compound	symmetry	theory	enthalpy of formation [eV/atom]
LaCo2As2	#129	DFT-r2SCAN	-0.73
Sr3Pd4Bi4	#71	r2SCAN+rVV10	-0.70
Sc6SbSe3	P21/m	DFT-r2SCAN	-1.28
TlYBr4	C2/m	r2SCAN+rVV10	-1.71
Ta4SiB	P4/mcc	DFT-r2SCAN	-0.64
Rb2NaTcF6	#139	DFT-r2SCAN	-2.77
RbMnPaN3	#11	DFT-r2SCAN	-1.07
Rb3YSc2Te6	#12	r2SCAN+rVV10	-1.53